Crystal, Space group, System, Theory, Remark, Result
CsSnTe2S, P-1, "K(Cs), 25% K doping", hybrid DFT (HSE06), -, calculated largest energy gap near the Fermi level 1.672 eV; calculated occupied-unoccupied gap 1.672 eV
calcium ruthenium nickel silicide CaRuNiSi2, I-4m2, -, BEEF-vdW, doubtful: it includes the strain energy of another functional's geometry, heat of formation -0.65 eV atom⁻¹
manganese zinc fluoride MnZnF4, P21/c, "(010) face, film 4.8 angstroms in thickness", hybrid DFT (HSE06), not the ground state, calculated band gap 4.37 eV
Ga4N2PSb, Pmm2, -, DFT (r2SCAN), -, a-axis lattice constant 3.629 Å; lattice constant b 3.683 Å; c lattice constant 10.17 Å